DFT results

When a (111)-oriented IrPdB surface in Fdd2 (terminated by B over Ir) is calculated with r²SCAN, the electron work function is 5.2 eV.

When a random alloy of Co2Fe0.5Ta0.5Ga in Fm-3m is calculated with r²SCAN, the mean atomic volume is 12 Å3/atom.

When the Te self-interstitial (Teᵢ) in LaYTe₃ in Cmcm (in the growth environment that most promotes this defect) is calculated with r2SCAN+rVV10 with HSE06 band edges (remark: further charges may be stable), the formation energy with the Fermi level at midgap is 2.04 eV.

We ran r2SCAN+U on a (100)-oriented surface of PbCrO(BO₃) in Pnma (terminated by O (out of 3 O) over B, 2 O (out of 3 O) and O) and found that its calculated surface band gap is 1.16 eV.

We ran r²SCAN on a random solid solution of Ti₀.₇₆₂Sn₀.₂₃₈O₂ in P4₂/mnm and found that its ΔE_mix is 19.4 meV/atom, its interaction parameter Ω is 0.321 eV per shared site, its D_calc is 4.94 g/cm^3 and its departure of the cell volume from Vegard's law (positive if larger) is 0.5 %.

We ran r2SCAN+rVV10 with HSE06 band edges on Li substituting for Sr (Li_Sr) in SrCuSb in P6₃/mmc and found that its (−1/0) charge transition level above the VBM is 0.01 eV and its (−1/0) charge transition level below the CBM is 0.40 eV.

When C substituting for O (C_O) in Sr₃W₂O₉ in C2/c (8f site at (0.24, 0.43, 0.26)) is calculated with HSE, the (+2/+4) charge transition level above the VBM is 2.74 eV, the (+2/+4) charge transition level below the CBM is 1.56 eV, the (+1/+2) charge transition level above the VBM is 2.85 eV and the (+1/+2) charge transition level below the CBM is 1.45 eV.

We ran r²SCAN on a dilute Te impurity in Sc₂Co₂₁B₆ in Fm3̄m (remark: it replaces Sc; with a chemical potential of -1.66 eV for the replaced atom) and found that its solution energy relative to the elemental solute is 0.31 eV.

When a (112̄0)-oriented Ba₇Pd(BO₃)₆ surface in R3̄ (terminated by half a layer of Ba₂O₂ over Ba, from the bulk band edges) is calculated with HSE, the valence band maximum below the vacuum level is 4.6 eV.

We ran r2SCAN with HSE06 band edges on a Ga vacancy defect (Vac_Ga) in InGaO₃ in R3̄ (in the growth environment that most promotes this defect) and found that its defect formation energy at the valence band maximum (q = +2) is 3.25 eV, its defect formation energy at the valence band maximum (q = +1) is 4.69 eV, its defect formation energy at the valence band maximum (q = -2) is 9.85 eV and its defect formation energy at the valence band maximum (q = -3) is 12.25 eV.

We ran r2SCAN with HSE06 band edges on Mg substituting for Ga (Mg_Ga) in CuGaTeS in Cc and found that its (−1/0) charge transition level above the VBM is 0.04 eV and its (−1/0) charge transition level below the CBM is 1.59 eV.

We ran HSE on the (112) surface of NaAlH4 in I41/a (ending in H over H, from the bulk band edges) and found that its electron affinity is 1.6 eV.

We ran r2SCAN with HSE06 band edges on Zr vacancy in Ba4Zr3O10 in I4/mmm (site 4e at 0 0 0.14, in the growth that favours it most) (remark: further charges may be stable) and found that its defect formation energy at the valence band maximum (q = 0) is 5.59 eV, its defect formation energy at the valence band maximum (q = -1) is 7.09 eV, its defect formation energy at the valence band maximum (q = -2) is 8.39 eV, its defect formation energy at the valence band maximum (q = -3) is 9.89 eV and its defect formation energy at the valence band maximum (q = -4) is 11.77 eV.

We ran DD-RSH-CAM on Sr vacancy in Sr3Al3Ge2SbO14 in P321 (remark: further charges may be stable) and found that its (−1/0) charge transition level below the CBM is 5.03 eV, its (−2/−1) charge transition level above the VBM is 3.00 eV and its (−2/−1) charge transition level below the CBM is 4.59 eV.

When interstitial Ru in ZrO2 in Pca21 (in the growth that favours it most) is calculated with r2SCAN with HSE06 band edges (remark: further charges may be stable), the formation energy with the Fermi level at midgap is 4.25 eV.

When a neutral Lu vacancy in zircon-type LuVO4 in I41/amd (Lu-rich) is calculated with r²SCAN, the ΔM_tot is 1 Bohr magnetons.